{"formula": "MgPd9Cu2", "sg": "P4/mmm", "case": "copper-site silver (Ag_Cu), 1 in every 8 substituted", "xc": "HSE06", "ΔE_sub [eV]": 0.26}
{"formula": "Mg2Sc3Ag", "sg": "P4/mmm", "xc": "r2SCAN", "average volume per atom [A^3/atom]": 22.0}